{"formula": "bilayer of GaSe-type Ga2SSe (Se-Ga-Ga-S from the bottom) on PtSe2 midway between AbC AbbA and AbC BccB stacking", "case": "anion positions in capital letters, lowest plane first, strained to remove the lattice mismatch", "xc": "r2SCAN+rVV10", "remark": "not checked against measurements", "energy relative to AbC AbbA stacking [meV per unit cell]": 12.01, "interlayer spacing between the facing atomic planes [Å]": 3.341, "electrostatic potential step (vacuum above minus below) [mV]": -86.6}
{"formula": "a bilayer of GaSe-type Ga2SeTe (Se-Ga-Ga-Te from the bottom) on SnSe2 in AbC CaaC stacking", "case": "sites lettered from the bottom, anions in capitals, strained to a common lattice", "xc": "DFT-LDA", "remark": "not checked against measurements; rough, as the gap is nearly or fully closed", "energy relative to AbC AbbA stacking [meV per unit cell]": 89.98, "interlayer spacing between the facing atomic planes [Å]": 3.754, "electrostatic potential step (vacuum above minus below) [mV]": 547.4}